First-principles data

Compound, Case, Theory, Remark, Molecular adsorption energy (negative if bound) [eV]
amorphous SiO2 with 4.1 OH per nm², "HCOOH adsorbed, 1.45 nm² cell", rev-vdW-DF2//r2SCAN+rVV10, not checked against measurements; one patch of a glass that a learned potential made; the slab has a lower form, -0.85